First-principles data

1. layer of atomic N on the Rh(111) surface, N areal density 10.6 atoms nm⁻²: r2SCAN+rVV10 on rescaled rev-vdW-DF2 geometries (remark: the same calculation in rev-vdW-DF2 missed its lab check on pure metals; the slab may have a lower magnetic state; metastable, as a structure with two adatoms bonded lies lower) mean adsorption energy per N atom (N taken from gaseous NH3 minus 3/2 H2, negative if exothermic) 1.19 eV